| compound | method | result |
|---|---|---|
| Pb(001) on ZrO2-ended BaZrO3(001) (cubic perovskite structure) | r²SCAN+rVV10 with HSE06 band edges | electron barrier 1.85 eV |
| NiFe<sub>2</sub>O<sub>4</sub>(100) [spinel (110)]/LiAlSi(110) heterointerface | r²SCAN+rVV10 with HSE06 band edges | valence offset (film less substrate) -1.41 eV; conduction offset (film less substrate) 0.64 eV |